{"formula": "TaCo2B4 (tantalum cobalt boride)", "sg": "Immm", "xc": "DFT-HSE06", "ΔH_f [eV/atom]": -0.40}
{"formula": "VMo2N3 (vanadium molybdenum nitride)", "sg": "R32", "xc": "LAK", "ΔH_f [eV/atom]": -0.66}